A surface Ru atom (bonded to H and 9 Ru; 1.2 Å below the adsorbate-free surface's top heavy atom; one of 2 alike) beside reacted SiH3Cl (split into ClHSi (on O and Ru) and 2 × H (on Ru)) on Ru(0001)-(2×2) with 0.25 ML of O in hcp sites (at a coverage of 0.99/nm²) was studied in r²SCAN ΔSCF on r²SCAN+rVV10 geometries (remark: its lab check passed, but had no case like this; other products may be lower), where its Ru 3d5/2 core-electron binding energy (CEBE) from E_F on a scale anchored to one measured line equals 279.54 eV, its ΔE_B(Ru 3d5/2) relative to the substrate line equals -0.46 eV, its Ru 3d5/2 CLS in the initial-state approximation, relative to the substrate peak equals -0.38 eV and its Ru 3d5/2 final-state shift vs. the substrate line equals -0.08 eV.